Crystal; Symmetry; Method; Result; experiment
H-LaBO3; -; DFT (r2SCAN); computed band gap 4.74 eV; -
rhombohedral VZrO3; R3c; r2SCAN+U; "density 5.35 g/cm³; energy above competing phases 35 meV/atom"; -
cubic Cu7LaO12; Im-3; r2SCAN+U; formation energy -0.98 eV per atom; -
tetragonal MgCs2GeTe4; I-42m; r2SCAN+rVV10; volume 37.6 Å³ per atom; -
AgHgAl2SbTe3; Pmm2; DFT (r2SCAN); formation energy -0.31 eV per atom; -
tetragonal LuLiO2; I41/amd; hybrid DFT (HSE06); "computed least direct gap 5.75 eV; density 7.40 g/cm³; energy above competing phases 14 meV/atom"; -
monoclinic Al2S3; Cc; DFT (r2SCAN); magnetic moment 0.00 μB per atom; -
TiO2-B; -; DFT (r2SCAN); formation energy -3.33 eV per atom; TiO2 (phase not stated): formation enthalpy -944 kJ/mol (298 K)